{"compound": "tetragonal MgZrZn2", "space_group": "P4/mmm, No. 123", "method": "r²SCAN", "magnitude of the Zr quadrupole coupling constant [MHz]": 12.8, "highest ν_NQR(Zr) [MHz]": 3.83, "Vzz(Zn) [×10²¹ V/m²]": -1.27, "electric field gradient asymmetry η at the zinc nucleus": 0.00, "magnitude of the Zn quadrupole coupling constant [MHz]": 3.76, "highest ν_NQR(Zn) [MHz]": 1.13}
{"compound": "monoclinic Cs2CeIn2As4", "space_group": "C2/m, No. 12", "method": "r²SCAN+rVV10", "magnitude of the In quadrupole coupling constant [MHz]": 94.5, "highest ν_NQR(In) [MHz]": 15.0}
{"compound": "orthorhombic Rb2PdIBr3", "space_group": "Amm2, No. 38", "method": "r²SCAN+rVV10", "magnitude of the I quadrupole coupling constant [MHz]": 1010, "highest ν_NQR(I) [MHz]": 303}
{"compound": "orthorhombic Sr2CuS3", "space_group": "Immm, No. 71", "method": "r²SCAN", "magnitude of the Cu quadrupole coupling constant [MHz]": 9.91, "highest ν_NQR(Cu) [MHz]": 5.46}
{"compound": "tetragonal LaCuGa2Al", "space_group": "I-4m2, No. 119", "method": "r²SCAN", "magnitude of the Cu quadrupole coupling constant [MHz]": 12.0, "highest ν_NQR(Cu) [MHz]": 6.00, "Vzz(Ga) [×10²¹ V/m²]": 2.00, "electric field gradient asymmetry η at the gallium nucleus": 0.25, "magnitude of the Ga quadrupole coupling constant [MHz]": 8.28, "highest ν_NQR(Ga) [MHz]": 4.18}
{"compound": "tetragonal Ca2PtIn", "space_group": "P4/mmm, No. 123", "method": "r²SCAN", "magnitude of the In quadrupole coupling constant [MHz]": 87.2, "highest ν_NQR(In) [MHz]": 14.5}
{"compound": "trigonal LaPdPt2Si2", "space_group": "P-3m1, No. 164", "method": "r²SCAN", "magnitude of the Pd quadrupole coupling constant [MHz]": 26.1, "highest ν_NQR(Pd) [MHz]": 7.84, "Vzz(Si) [×10²¹ V/m²]": 3.14, "electric field gradient asymmetry η at the silicon nucleus": 0.00}
{"compound": "monoclinic C6H10Br2Cl2CuN8", "space_group": "P2_1/c, No. 14", "method": "r²SCAN+rVV10", "magnitude of the Br quadrupole coupling constant [MHz]": 199, "highest ν_NQR(Br) [MHz]": 99.6, "Vzz(Cl) [×10²¹ V/m²]": 36.1, "electric field gradient asymmetry η at the chlorine nucleus": 0.02, "magnitude of the Cl quadrupole coupling constant [MHz]": 71.2, "highest ν_NQR(Cl) [MHz]": 35.6}